DFT results

| Formula | System | Functional | Remark | Quadrupole coupling C_Q of ¹⁷O [MHz] |
|---|---|---|---|---|
| InGaZnO4 in a low-density amorphous state at 5.24 g/cm³ | O atom (bonded to 1 In, 1 Ga and 1 Zn at 1.82 to 2.09 Å) (the higher in coupling of 2 such), pristine, quenched model 5 | r2SCAN with semicore states | such values missed their lab check; a learned potential made the glass; the sign means little, as η is near 1 | 5.48 |